First-principles data

We ran PET-OMat-S (machine-learned potential) on Th2Cu (I4/mcm) (remark: without LO-TO splitting) and found that its highest phonon wavenumber at q = 0 (without LO–TO splitting) is 132 cm-1.
As measured, CdS (F-43m) has a band gap of 2.42 eV (sphalerite, 298 K). When cubic CdS (F-43m) is calculated with r²SCAN+D3(BJ)-ATM, the calculated bandgap energy is 1.60 eV.